Simulation summary

r²SCAN+rVV10 predicts that Cd4B6O13 [I-43m] has a B0 of 190 GPa.
DD-RSH-CAM with spin-orbit coupling gives cesium bismuth zinc sulfide (Cs2Bi2ZnS5) [Pnma, no. 62] a calculated DD-RSH-CAM Eg(min. direct) − Eg(fundamental) of 0.09 eV.